Calculated properties

formula & system & functional & remark & result \\
\hline
thermal ALD of Ni on Ni(111) using Ni(dmap)2 followed by CH$_3$CH$_2$OH & doses: 10 Pa for 2 s then 100 Pa for 10 s, with 5 s purges, dmap: 1-dimethylamino-2-propoxide & a mean-field microkinetic model on rev-vdW-DF2 (worse than guessing on published processes) & this model missed its lab check; may miss an oxide, with no Hubbard U; the model has no sink for the precursor's carbon, so any that stays limits growth; no growth of Ni, with solid C favoured; that may be false, as this functional puts deposition too far uphill & net Ni growth per cycle (100 °C) 0.00 atoms/nm² \\
thermal ALD of NiSi on Ni/Si-terminated NiSi(010) (axes b < a < c) from NiCp2, then SiH2I2 & doses: 10 Pa for 2 s then 100 Pa for 10 s, with 5 s purges & a mean-field microkinetic model on RPBE//rev-vdW-DF2 (worse than guessing on published processes) & this model missed its lab check; may include a sideways shift of the top layer, which this method favours; growth from the precursor alone may be false; the model has no sink for the precursor's carbon, so any that stays limits growth; some by-products' volatility is assumed; no growth of NiSi; that may be false, as this functional puts deposition too far uphill; not yet steady & net Ni growth per cycle (400 °C) 0.024 atoms/nm²; net Si growth per cycle (400 °C) 0.048 atoms/nm² \\